r²SCAN+rVV10 predicts that Mg-substituted polar orthorhombic Hf0.5Zr0.5O2 with Mg on 3.12% of cation sites, having compensating vacancies on 1.56% and uncompensated vacancies on 1.56% of its O sites (cell and ions relaxed to zero stress, single Zr16Hf15MgO62 SQS cell) has an average Bader charge of Mg of 1.77 e, an average Bader charge of Hf of 2.73 e, an average Bader charge of Zr of 2.61 e and an average Bader charge of O of -1.36 e.

r²SCAN+rVV10 gives tetragonal P42/nmc HfO2 with Mg substituting 6.25% of the cation sites and charge-compensating vacancies on 3.12% of the O sites (film constrained in plane to the (111) net of the polar phase, biaxially strained by +2%, own lowest-energy orientation, alloy modeled by one Hf30Mg2O62 SQS) (remark: the tetragonal cell is distorted, and is tetragonal only on average) an average Bader charge of Mg of 1.76 e.